formula, system, method, remark, isotropic ¹⁷⁵Lu hyperfine coupling a [MHz], anisotropic ¹⁷⁵Lu hyperfine constant b (A∥ = a + 2b) [MHz]
monoclinic HfO₂, "Lu-C pair (Lu_Hf–C_O), charge +2, spin 1/2, on the O site with 3 Hf at a mean 2.08 Å, about C1 symmetry, nucleus: Lu with 6 O at 2.13 to 2.28 Å and 1 C at 2.65 Å, part of the defect, 2.65 Å from the atom with the most spin", r²SCAN on HSE06 geometries, the isotropic part lacks core polarization, -11.2, 1.53